Simulation summary

crystal, system, functional, remark, ⁶⁷Zn quadrupole coupling constant (C_Q) [MHz]
amorphous InGaZnO4 (a-InGaZnO4), "Zn atom (bonded to 4 O; 3.13 Å from the defect) at interstitial H (charge -1; as a hydroxyl; nearest metals Ga at 2.4 Å, Ga at 2.4 Å, Zn at 2.6 Å, Zn at 3.1 Å and Zn at 3.1 Å)", HSE06 on r2SCAN geometries, "such values missed their lab check; a learned potential made the glass; metals trap two of the electrons, and in HSE06 such forms are almost never as stable as charge +1; includes a lasting rearrangement of the glass", 27.1